Relaxed structures from a DFT study of Rh on Si's site at the perfect screw dislocation in Si (Fd-3m)

They can include metastable forms and reference structures, such as a clean host or a free molecule. Learned potentials proposed many of the starting structures, and made any amorphous part.

The defect in the dipole's cell (RhSi575, charge +1), relaxed in r2SCAN:
576
Lattice="20.3435 -18.8596 1.9249 19.8426 18.8596 -1.9245 0 0 15.3992" pbc="T T T"
Si 28.893 9.808 -0.953
Si 13.275 8.986 -0.718
Si 26.659 9.061 -0.738
Si 13.273 6.624 -0.64
Si 15.498 9.778 -0.565
Si 24.41 13.008 -0.578
Si 17.763 5.878 -0.468
Si 24.447 5.917 -0.535
Si 19.983 6.681 -0.455
Si 19.973 9.04 -0.501
Si 22.196 9.842 -0.541
Si 15.495 12.138 -0.537
Si 22.187 12.203 -0.49
Si 17.715 12.936 -0.456
Si 17.792 3.521 -0.323
Si 17.696 15.293 -0.324
Si 19.907 16.105 -0.297
Si 13.569 -0.451 0.047
Si 15.735 0.364 -0.03
Si 39.05 0.385 0.006
Si 19.844 18.458 -0.045
Si 5.591 0.441 0.08
Si 24.655 -3.503 0.388
Si 13.502 -2.813 0.361
Si 28.799 0.54 0.393
Si 5.483 2.786 0.359
Si 34.53 3.479 0.4
Si 26.875 -2.695 0.524
Si 32.32 2.661 0.539
Si 11.316 -3.703 0.644
Si 7.714 3.511 0.608
Si 11.305 -6.024 0.721
Si 7.708 5.886 0.7
Si 29.148 -6.66 0.823
Si 30.016 6.666 0.856
Si 30.022 9.026 0.927
Si 9.053 -6.691 1.044
Si 9.923 6.654 1.043
Si 9.924 9.018 0.957
Si 31.359 -5.875 1.151
Si 31.349 -3.495 1.214
Si 27.763 6.007 1.179
Si 12.157 9.768 1.172
Si 25.549 9.844 1.234
Si 12.202 2.68 1.345
Si 27.753 3.691 1.256
Si 14.406 5.851 1.331
Si 25.544 12.21 1.296
Si 6.76 -2.665 1.379
Si 16.63 6.646 1.432
Si 23.329 6.701 1.401
Si 16.622 9.006 1.377
Si 23.32 9.061 1.367
Si 18.844 9.806 1.423
Si 14.376 12.914 1.38
Si 4.541 -3.487 1.498
Si 33.582 -2.792 1.518
Si 25.573 2.792 1.537
Si 14.423 3.489 1.487
Si 21.108 5.902 1.476
Si 18.833 12.164 1.465
Si 21.053 12.966 1.458
Si 10.283 -0.55 1.605
Si 18.92 2.737 1.635
Si 21.133 3.543 1.613
Si 21.023 15.322 1.602
Si 23.343 -0.38 1.923
Si 33.514 -0.448 1.856
Si 2.191 0.415 1.906
Si 12.403 0.354 1.883
Si 18.993 0.384 1.903
Si 25.508 0.432 1.855
Si 35.723 0.36 1.927
Si 16.785 -0.428 1.952
Si 6.669 -0.34 2.029
Si 19.153 -16.122 2.184
Si 21.364 -15.307 2.203
Si 21.284 -3.537 2.205
Si 16.832 -2.784 2.186
Si 23.495 -2.724 2.249
Si 21.346 -12.95 2.336
Si 19.091 -6.697 2.34
Si 21.309 -5.893 2.348
Si 14.619 -3.588 2.291
Si 35.663 2.706 2.275
Si 4.357 3.574 2.285
Si 16.884 -12.217 2.379
Si 23.564 -12.147 2.409
Si 16.878 -9.858 2.43
Si 23.566 -9.788 2.439
Si 19.098 -9.055 2.385
Si 14.631 -5.946 2.424
Si 14.664 -13.02 2.475
Si 25.793 -6.626 2.506
Si 10.152 -2.774 2.513
Si 12.414 -9.095 2.628
Si 25.785 -8.981 2.574
Si 12.416 -6.744 2.633
Si 28.045 -3.488 2.561
Si 31.16 3.487 2.572
Si 28.028 -5.856 2.69
Si 8.809 2.867 2.654
Si 31.154 5.85 2.71
Si 8.705 0.561 2.931
Si 28.783 0.583 2.867
Si 28.894 9.827 2.905
Si 7.934 -5.87 3.035
Si 11.056 5.849 3.035
Si 32.504 -6.738 3.075
Si 28.908 2.889 3.104
Si 13.275 8.998 3.146
Si 26.661 9.078 3.145
Si 7.943 -3.5 3.154
Si 30.257 -2.758 3.171
Si 11.058 3.482 3.18
Si 13.28 6.635 3.22
Si 26.662 6.723 3.16
Si 24.441 5.931 3.328
Si 19.97 9.033 3.347
Si 15.5 9.781 3.288
Si 22.193 9.833 3.307
Si 15.492 12.14 3.319
Si 24.408 12.994 3.261
Si 34.71 -3.588 3.435
Si 17.758 5.871 3.38
Si 19.979 6.674 3.392
Si 22.185 12.193 3.357
Si 17.712 12.94 3.399
Si 36.922 -2.785 3.543
Si 3.39 -2.72 3.48
Si 15.565 2.703 3.471
Si 17.783 3.511 3.525
Si 24.459 3.575 3.459
Si 17.687 15.298 3.537
Si 22.249 2.768 3.562
Si 19.899 16.107 3.56
Si 26.76 -0.334 3.741
Si 3.231 -0.379 3.825
Si 36.887 -0.432 3.801
Si 15.611 0.358 3.832
Si 22.291 0.417 3.834
Si 39.086 0.384 3.843
Si 19.82 18.457 3.846
Si 13.384 -0.456 3.931
Si 20.103 -0.4 3.859
Si 5.398 0.435 3.901
Si 32.509 0.358 3.877
Si 22.491 -16.094 4.103
Si 18.033 -15.343 4.145
Si 17.952 -3.567 4.125
Si 20.163 -2.754 4.102
Si 30.39 -0.549 4.122
Si 24.64 -3.487 4.232
Si 13.49 -2.803 4.211
Si 5.467 2.794 4.212
Si 18.01 -12.986 4.284
Si 24.685 -12.932 4.335
Si 20.228 -12.179 4.271
Si 20.222 -9.82 4.311
Si 15.756 -6.725 4.337
Si 22.44 -6.656 4.296
Si 17.974 -5.923 4.26
Si 26.858 -2.666 4.346
Si 34.523 3.486 4.259
Si 13.541 -12.241 4.444
Si 15.758 -9.084 4.371
Si 22.444 -9.016 4.351
Si 24.661 -5.849 4.389
Si 32.304 2.681 4.405
Si 26.907 -12.149 4.504
Si 13.54 -9.887 4.509
Si 26.909 -9.795 4.513
Si 11.258 -3.527 4.46
Si 7.653 3.683 4.494
Si 11.266 -5.903 4.558
Si 7.666 6.002 4.566
Si 29.146 -6.686 4.674
Si 30.022 6.653 4.698
Si 29.137 -9.043 4.755
Si 9.927 9.023 4.809
Si 30.021 9.015 4.772
Si 9.05 -6.669 4.904
Si 9.918 6.666 4.889
Si 31.398 -6.02 4.989
Si 31.412 -3.7 5.034
Si 27.801 5.898 5.039
Si 12.156 9.773 5.049
Si 27.812 3.531 5.133
Si 25.533 9.869 5.092
Si 6.77 -2.698 5.198
Si 12.213 2.65 5.225
Si 14.406 5.837 5.185
Si 16.624 9.002 5.228
Si 23.314 9.064 5.222
Si 25.53 12.224 5.154
Si 14.374 12.915 5.241
Si 4.548 -3.506 5.335
Si 14.431 3.472 5.344
Si 21.101 5.906 5.329
Si 16.63 6.641 5.284
Si 23.32 6.705 5.259
Si 18.847 9.804 5.272
Si 18.84 12.164 5.313
Si 21.061 12.969 5.305
Si 33.593 -2.814 5.365
Si 25.586 2.786 5.384
Si 21.037 15.328 5.447
Si 8.686 0.532 5.454
Si 18.913 2.738 5.485
Si 21.126 3.549 5.467
Si 33.657 -0.458 5.717
Si 6.567 -0.373 5.733
Si 18.982 0.385 5.741
Si 25.676 0.44 5.678
Si 16.789 -0.43 5.762
Si 23.459 -0.371 5.764
Si 2.185 0.412 5.813
Si 35.822 0.355 5.777
Si 12.3 0.324 5.878
Si 19.166 -16.125 6.033
Si 16.827 -2.783 6.029
Si 21.375 -15.315 6.051
Si 14.616 -3.591 6.137
Si 21.289 -3.529 6.057
Si 23.501 -2.716 6.104
Si 35.674 2.697 6.118
Si 4.352 3.572 6.143
Si 21.353 -12.958 6.185
Si 16.884 -12.213 6.233
Si 19.1 -9.051 6.237
Si 19.094 -6.692 6.193
Si 21.313 -5.886 6.2
Si 14.664 -13.016 6.334
Si 23.571 -12.155 6.259
Si 16.879 -9.854 6.282
Si 23.564 -9.799 6.288
Si 25.785 -6.655 6.348
Si 14.632 -5.948 6.266
Si 25.79 -9.017 6.417
Si 12.408 -6.732 6.437
Si 28.005 -3.506 6.376
Si 8.818 2.756 6.362
Si 31.132 3.475 6.443
Si 12.409 -9.09 6.452
Si 28.007 -5.871 6.53
Si 10.162 -2.884 6.505
Si 30.368 -0.594 6.611
Si 31.14 5.845 6.563
Si 10.264 -0.577 6.781
Si 28.893 9.812 6.751
Si 7.917 -5.864 6.896
Si 30.256 -2.9 6.871
Si 11.04 5.848 6.879
Si 32.499 -6.734 6.975
Si 7.913 -3.498 7.034
Si 11.026 3.479 7.003
Si 26.662 6.719 6.973
Si 13.278 8.977 6.999
Si 26.659 9.07 6.973
Si 28.921 2.752 7.055
Si 13.274 6.618 7.068
Si 15.5 9.775 7.138
Si 24.411 13.008 7.124
Si 17.764 5.879 7.234
Si 24.446 5.922 7.173
Si 19.983 6.681 7.247
Si 19.973 9.04 7.2
Si 22.195 9.842 7.162
Si 15.498 12.135 7.169
Si 22.187 12.203 7.211
Si 17.717 12.934 7.246
Si 34.698 -3.589 7.299
Si 3.412 -2.721 7.322
Si 15.582 2.709 7.331
Si 24.467 3.564 7.311
Si 36.907 -2.784 7.406
Si 22.253 2.765 7.407
Si 17.793 3.522 7.38
Si 17.696 15.292 7.381
Si 19.907 16.104 7.403
Si 32.379 0.294 7.589
Si 13.57 -0.45 7.749
Si 3.368 -0.377 7.683
Si 20.106 -0.398 7.698
Si 26.679 -0.375 7.704
Si 36.832 -0.437 7.713
Si 15.736 0.365 7.674
Si 22.32 0.413 7.662
Si 39.03 0.379 7.723
Si 19.841 18.457 7.661
Si 5.592 0.441 7.781
Si 28.805 0.523 7.919
Si 22.484 -16.093 7.968
Si 18.038 -15.343 7.99
Si 17.949 -3.56 7.974
Si 20.162 -2.751 7.952
Si 18.013 -12.987 8.132
Si 20.23 -12.181 8.117
Si 22.438 -6.664 8.145
Si 17.968 -5.919 8.11
Si 24.638 -3.507 8.077
Si 13.503 -2.811 8.063
Si 5.483 2.786 8.059
Si 34.518 3.458 8.097
Si 24.685 -12.932 8.196
Si 20.223 -9.824 8.16
Si 15.753 -9.083 8.222
Si 22.442 -9.021 8.199
Si 15.748 -6.723 8.188
Si 24.657 -5.865 8.234
Si 26.853 -2.706 8.209
Si 32.304 2.629 8.224
Si 13.527 -12.234 8.296
Si 11.317 -3.702 8.345
Si 7.714 3.512 8.308
Si 26.9 -12.132 8.403
Si 13.526 -9.868 8.356
Si 26.904 -9.783 8.39
Si 11.306 -6.022 8.423
Si 7.708 5.887 8.401
Si 29.137 -6.679 8.519
Si 29.139 -9.039 8.606
Si 30.023 6.66 8.555
Si 30.024 9.021 8.627
Si 9.054 -6.688 8.746
Si 9.922 6.658 8.744
Si 9.923 9.023 8.659
Si 31.354 -5.918 8.849
Si 31.339 -3.554 8.9
Si 27.779 5.978 8.879
Si 12.153 9.78 8.881
Si 25.549 9.846 8.943
Si 12.202 2.68 9.046
Si 27.785 3.651 8.954
Si 14.406 5.85 9.038
Si 25.544 12.212 9.001
Si 6.761 -2.665 9.079
Si 16.629 6.647 9.134
Si 23.329 6.703 9.107
Si 16.623 9.006 9.079
Si 23.32 9.063 9.07
Si 18.844 9.806 9.124
Si 14.373 12.922 9.08
Si 4.542 -3.487 9.199
Si 33.559 -2.801 9.217
Si 25.595 2.785 9.239
Si 14.422 3.489 9.19
Si 21.108 5.903 9.179
Si 18.835 12.164 9.166
Si 21.054 12.967 9.158
Si 10.283 -0.549 9.304
Si 18.922 2.737 9.338
Si 21.136 3.544 9.319
Si 21.025 15.323 9.301
Si 33.363 -0.47 9.601
Si 23.407 -0.375 9.642
Si 35.62 0.335 9.644
Si 2.189 0.416 9.607
Si 12.402 0.355 9.583
Si 18.996 0.385 9.611
Si 25.597 0.429 9.59
Si 16.787 -0.428 9.656
Si 6.673 -0.339 9.728
Si 19.147 -16.127 9.891
Si 21.359 -15.311 9.906
Si 21.292 -3.534 9.907
Si 16.834 -2.784 9.889
Si 21.342 -12.955 10.038
Si 19.093 -6.698 10.04
Si 21.311 -5.892 10.049
Si 14.621 -3.588 9.992
Si 23.506 -2.724 9.954
Si 35.634 2.683 9.982
Si 4.358 3.576 9.986
Si 16.878 -12.226 10.079
Si 23.56 -12.151 10.11
Si 16.875 -9.864 10.13
Si 23.562 -9.793 10.14
Si 19.096 -9.058 10.086
Si 14.632 -5.946 10.125
Si 14.657 -13.035 10.172
Si 25.785 -6.633 10.203
Si 28.033 -3.507 10.219
Si 10.152 -2.774 10.213
Si 12.415 -9.096 10.329
Si 25.78 -8.986 10.273
Si 12.417 -6.745 10.334
Si 31.167 3.465 10.272
Si 28.017 -5.868 10.382
Si 29.009 0.459 10.411
Si 8.81 2.87 10.354
Si 31.158 5.833 10.406
Si 8.707 0.563 10.631
Si 28.896 9.821 10.605
Si 7.934 -5.869 10.737
Si 30.209 -2.639 10.724
Si 11.056 5.854 10.735
Si 32.496 -6.723 10.79
Si 28.945 2.783 10.776
Si 13.272 9.008 10.85
Si 26.667 9.061 10.844
Si 7.944 -3.499 10.855
Si 11.058 3.486 10.88
Si 13.278 6.642 10.922
Si 26.675 6.699 10.86
Si 24.449 5.923 11.027
Si 19.97 9.034 11.047
Si 15.499 9.786 10.988
Si 22.192 9.835 11.008
Si 15.491 12.146 11.017
Si 24.408 12.998 10.962
Si 34.701 -3.579 11.137
Si 17.757 5.871 11.08
Si 19.978 6.675 11.093
Si 22.186 12.195 11.057
Si 17.711 12.943 11.096
Si 36.915 -2.784 11.242
Si 3.392 -2.718 11.179
Si 15.565 2.701 11.17
Si 17.782 3.512 11.224
Si 24.474 3.567 11.159
Si 17.688 15.301 11.232
Si 22.261 2.764 11.263
Si 19.9 16.108 11.258
Si 3.237 -0.377 11.521
Si 26.918 -0.366 11.469
Si 36.854 -0.43 11.493
Si 15.607 0.357 11.531
Si 22.317 0.412 11.539
Si 39.064 0.382 11.536
Si 19.825 18.46 11.53
Si 13.38 -0.457 11.63
Si 20.121 -0.401 11.559
Si 5.403 0.437 11.598
Si 32.195 0.228 11.652
Si 22.491 -16.093 11.804
Si 18.01 -15.359 11.846
Si 17.957 -3.567 11.826
Si 20.17 -2.755 11.805
Si 24.654 -3.493 11.932
Si 13.488 -2.804 11.911
Si 5.47 2.797 11.911
Si 17.997 -12.999 11.986
Si 24.688 -12.928 12.036
Si 20.218 -12.187 11.972
Si 20.218 -9.827 12.012
Si 15.757 -6.728 12.037
Si 22.441 -6.66 11.997
Si 17.974 -5.925 11.96
Si 26.882 -2.697 12.042
Rh 30.123 -0.704 11.991
Si 34.473 3.438 11.959
Si 13.539 -12.252 12.143
Si 15.756 -9.089 12.071
Si 22.44 -9.02 12.051
Si 24.663 -5.854 12.09
Si 32.243 2.6 12.123
Si 26.91 -12.141 12.205
Si 13.539 -9.895 12.209
Si 26.914 -9.784 12.213
Si 11.256 -3.528 12.159
Si 7.655 3.689 12.193
Si 11.266 -5.905 12.258
Si 7.669 6.009 12.265
Si 29.148 -6.659 12.37
Si 30.026 6.636 12.397
Si 29.142 -9.023 12.454
Si 9.928 9.039 12.506
Si 30.021 9.003 12.47
Si 9.05 -6.673 12.604
Si 9.92 6.677 12.587
Si 31.377 -5.91 12.665
Si 31.376 -3.546 12.674
Si 27.817 5.846 12.729
Si 12.148 9.815 12.737
Si 27.844 3.46 12.826
Si 25.535 9.866 12.785
Si 6.77 -2.696 12.898
Si 12.212 2.65 12.923
Si 14.406 5.837 12.882
Si 16.623 9.004 12.925
Si 23.315 9.063 12.919
Si 25.53 12.222 12.851
Si 14.372 12.928 12.935
Si 4.548 -3.503 13.035
Si 14.43 3.472 13.043
Si 21.102 5.905 13.026
Si 16.629 6.642 12.983
Si 23.322 6.703 12.954
Si 18.846 9.805 12.971
Si 18.839 12.166 13.011
Si 21.06 12.971 13.005
Si 33.586 -2.783 13.061
Si 25.603 2.767 13.08
Si 21.037 15.33 13.145
Si 8.686 0.534 13.153
Si 18.913 2.737 13.181
Si 21.127 3.548 13.162
Si 6.568 -0.372 13.432
Si 33.607 -0.424 13.404
Si 18.978 0.383 13.43
Si 25.741 0.423 13.366
Si 16.786 -0.432 13.456
Si 23.501 -0.377 13.46
Si 2.189 0.415 13.504
Si 35.79 0.362 13.464
Si 12.297 0.324 13.577
Si 19.159 -16.126 13.731
Si 21.37 -15.315 13.75
Si 16.826 -2.786 13.727
Si 14.615 -3.593 13.835
Si 21.3 -3.53 13.76
Si 23.519 -2.722 13.806
Si 35.666 2.702 13.814
Si 4.354 3.575 13.841
Si 21.352 -12.957 13.884
Si 16.865 -12.233 13.933
Si 19.093 -9.059 13.937
Si 19.093 -6.697 13.893
Si 21.314 -5.89 13.901
Si 14.641 -13.049 14.034
Si 23.571 -12.153 13.958
Si 16.871 -9.868 13.982
Si 23.569 -9.794 13.988
Si 14.63 -5.951 13.965
Si 25.795 -9.007 14.118
Si 12.407 -6.736 14.136
Si 25.796 -6.643 14.051
Si 28.032 -3.481 14.086
Si 8.818 2.758 14.061
Si 12.407 -9.097 14.151
Si 28.02 -5.85 14.235
Si 10.161 -2.884 14.205
Si 31.116 3.461 14.154
Si 31.134 5.833 14.271
Si 30.395 -0.428 14.442
Si 10.263 -0.577 14.481
Si 7.917 -5.865 14.594
Si 30.264 -2.768 14.568
Si 11.04 5.851 14.575
Si 32.483 -6.676 14.651
Si 7.912 -3.498 14.733
Si 11.027 3.481 14.701
Si 26.664 6.708 14.652
Si 28.914 2.738 14.807
Si 34.696 -3.577 14.984
Si 3.411 -2.72 15.021
Si 15.581 2.708 15.027
Si 24.466 3.559 14.997
Si 36.909 -2.78 15.1
Si 22.25 2.762 15.1
Si 32.424 0.335 15.346
Si 22.307 0.407 15.332
Si 3.366 -0.375 15.379
Si 20.095 -0.402 15.382
Si 26.692 -0.367 15.43
Si 36.858 -0.428 15.377
Si 20.16 -2.755 15.647
Si 22.486 -16.09 15.663
Si 18.032 -15.342 15.687
Si 17.947 -3.563 15.672
Si 18.011 -12.986 15.83
Si 20.229 -12.181 15.815
Si 22.441 -6.662 15.846
Si 17.966 -5.922 15.808
Si 24.689 -12.928 15.895
Si 20.223 -9.823 15.859
Si 15.75 -9.087 15.921
Si 22.444 -9.019 15.898
Si 15.746 -6.726 15.887
Si 24.663 -5.861 15.937
Si 13.52 -12.242 15.996
Si 26.903 -12.126 16.102
Si 13.523 -9.874 16.055
Si 26.91 -9.774 16.09
Si 29.144 -9.026 16.308
